{"compound": "Fddd RuAl2(001) covered by F-43m ZnSe(111)A", "method": "r2SCAN+rVV10 with HSE06 band edges", "valence offset (film less substrate) [eV]": -0.717, "conduction offset (film less substrate) [eV]": 1.03}
{"compound": "P6_3mc BeO(10-10) covered by R-3c Al2O3(01-12)", "method": "r2SCAN+rVV10 with HSE06 band edges", "valence offset (film less substrate) [eV]": 0.232, "conduction offset (film less substrate) [eV]": -1.17}
{"compound": "P4_2/mnm MnF2(110) covered by P4_2/mnm FeF2(110)", "method": "r2SCAN+rVV10 with HSE06 band edges", "valence offset (film less substrate) [eV]": 1.38, "conduction offset (film less substrate) [eV]": 0.272}
{"compound": "TlInGa2Se4", "space_group": "I422", "method": "HSE06", "calculated least direct gap [eV]": 0.59, "calculated band gap with spin-orbit coupling [eV]": 0.48}
{"compound": "Pm-3m NdZn(111) on P63/mmc Co(0001)", "method": "r2SCAN+rVV10", "work of separation [J/m²]": 3.15, "shortest distance across [Å]": 2.48, "contact potential [eV]": -1.08}
{"compound": "Cr on CdTe(001)", "method": "r2SCAN with HSE06 band edges", "remark": "this method failed a lab check: a barrier's change between two contacts on one III–V crystal; this method failed a lab check: a barrier's change between two nitrides or other such compounds on Si or Ge", "electron barrier [eV]": 0.208, "hole barrier [eV]": 1.04, "expt.": "Cr on CdTe: Schottky barrier for holes 0.99 eV (single crystal, p-type, stoichiometric surface, cleaved or hydrogen heat treated)"}
{"compound": "Cmcm CrB(010) grown on Pmn2_1 Te2SO7(010)", "method": "r2SCAN+rVV10", "remark": "this method failed a lab check: work of separation", "work of separation [J/m²]": 1.58}
{"compound": "gamma-titanium aluminide", "method": "r2SCAN", "work of adhesion to Cu(001) by r2SCAN [J/m²]": 3.50, "wetting ratio with Cu(001) by r2SCAN": 1.001}